Simulation summary

CCSD(T)//ωB97X-D3(BJ) predicts that the bimolecular gas-phase insertion step SiHCl + SiCl(CH₃)₃ → CH₃Si(CH₃)₂SiHCl₂ (remark: the same calculation in ωB97M-V missed its lab check on activation energies) has an enthalpy of activation at 298 K (singlet pathway, from separated reactants) of 23.1 kJ mol⁻¹.